Computed values

Crystal	Space group	Functional	Compression modulus [GPa]
NaAB	Pbca	r2SCAN+rVV10	16
BaFe₂OS₂	Pmmn	r2SCAN meta-GGA	55
NiRu₂Al₃	Cmmm	r2SCAN meta-GGA	205
yttrium oxyorthogermanate	P2₁/c	r2SCAN meta-GGA	123
Sc₄RhAu₃	Pmmm	r2SCAN meta-GGA	123
Sr2ZnBi2	Cmc21	r2SCAN+rVV10	33
Li₄ZrF₈	Pnma	r2SCAN meta-GGA	69
ScNiSi₂	Cmcm	r2SCAN meta-GGA	142